Calculated properties

Formula, Functional, Remark, Result
V2AlC (0001) on NiSi2 (111), r²SCAN+rVV10, -, W_sep 4.03 J m⁻²; minimum atom–atom distance between film and substrate 2.34 Å; work function difference (film minus the substrate) 0.264 eV
Zr3GeO8 (101) on Lu2WO6 (100), r²SCAN+rVV10, -, W_sep 2.12 J m⁻²; minimum atom–atom distance between film and substrate 1.89 Å; interface dipole potential 0.259 eV
Fm-3m TaC(100) on P-3m1 BaMg2As2(10-11), r²SCAN+rVV10, this method failed a lab check: work of separation, W_sep 0.784 J m⁻²
"rhombohedral Al2O3 (01-12) on SrSi6N8 (010), fit 2", r²SCAN+rVV10, -, W_sep 1.98 J m⁻²; minimum atom–atom distance between film and substrate 1.68 Å; interface dipole potential -1.32 eV
Cs2TeCl6 (110) on BaSnO3 (110), r²SCAN+rVV10, -, W_sep 1.07 J m⁻²; minimum atom–atom distance between film and substrate 1.96 Å; interface dipole potential 0.288 eV
Fm-3m SrCl2(110) on Pna21 BeSiN2(010), r²SCAN+rVV10, -, W_sep 0.570 J m⁻²; minimum atom–atom distance between film and substrate 2.32 Å; interface dipole potential -1.36 eV
Ti5Si3 (0001) on Al2TiO5 (011), r²SCAN+rVV10, this method failed a lab check: work of separation, W_sep 1.35 J m⁻²
HfO2 (011) (Pbca) on Cs2PtC2 (10-10), r²SCAN+rVV10, -, W_sep 0.724 J m⁻²; minimum atom–atom distance between film and substrate 2.78 Å; interface dipole potential 2.51 eV
bilayer of YCI, r²SCAN+rVV10, -, work of separation W_sep 0.243 J m⁻²; interlayer shear stiffness 9.27 GPa/nm; vertical distance between the layers' facing surface atoms 3.51 Å
NaCl (110) on P (010), r²SCAN+rVV10, -, W_sep 0.252 J m⁻²; minimum atom–atom distance between film and substrate 3.19 Å; interface dipole potential 0.0978 eV
P21/m Ta2Se3(10-1) on Fm-3m Au(110), r²SCAN+rVV10, -, W_sep 1.03 J m⁻²; minimum atom–atom distance between film and substrate 2.55 Å; work function difference (film minus the substrate) -0.487 eV
"YAlO3 (001) on BaSnO3 (110), fit 2", r²SCAN+rVV10, -, W_sep 2.03 J m⁻²; minimum atom–atom distance between film and substrate 1.83 Å; interface dipole potential 0.719 eV
YH2 (111) on ZnSiN2 (100), r²SCAN+rVV10, this method failed a lab check: work of separation, W_sep 1.90 J m⁻²
F-43m TiNiSn(100) on Fm-3m NaBr(100), r²SCAN+rVV10, -, W_sep 0.855 J m⁻²; minimum atom–atom distance between film and substrate 2.62 Å; interface dipole potential 1.95 eV
Sr3V2O8 (0001) on MoSe2 (0001), r²SCAN+rVV10, -, W_sep 0.383 J m⁻²; minimum atom–atom distance between film and substrate 3.29 Å; interface dipole potential -0.487 eV
P-6m2 TaN(10-10) on P212121 KAs(001), r²SCAN+rVV10, this method failed a lab check: work of separation, W_sep 0.697 J m⁻²
GaBO3 (10-14) on GeS (100), r²SCAN+rVV10, -, W_sep 0.381 J m⁻²; minimum atom–atom distance between film and substrate 2.78 Å; interface dipole potential 0.154 eV
I4/mmm Ba2ZrS4(001) on P63mc ZnO(10-10), r²SCAN+rVV10, -, W_sep 1.50 J m⁻²; minimum atom–atom distance between film and substrate 2.33 Å; interface dipole potential -1.54 eV
Cu3Ge (100) on AlInP2 (100) [zincblende (110)], r²SCAN+rVV10, this method failed a lab check: work of separation, W_sep 1.24 J m⁻²
NiAl (110)/Ta2C (01−12) (anti-CdI2 structure) interface, r²SCAN+rVV10, -, W_sep 3.28 J m⁻²; metal–substrate work of adhesion Wa (not exceeding 2σ_metal) 3.28 J m⁻²; Young's contact angle 50.1 °; interfacial spacing d 1.87 Å
Fm-3m Mg2Sn(110) on R-3m Ba3Nb2O8(01-12), r²SCAN+rVV10, -, W_sep 0.931 J m⁻²; minimum atom–atom distance between film and substrate 1.97 Å; interface dipole potential 1.43 eV
Mo2GaC (0001) on SnO2 (100), r²SCAN+rVV10, this method failed a lab check: work of separation, W_sep 3.48 J m⁻²
"Ni (110) on cubic ZrO2 (110), fit 2", r²SCAN+rVV10, this method failed a lab check: work of separation, W_sep 2.63 J m⁻²
Fm-3m NaBr(100) on Pm-3m UO3(100), r²SCAN+rVV10, -, W_sep 0.357 J m⁻²; minimum atom–atom distance between film and substrate 2.35 Å; interface dipole potential -0.333 eV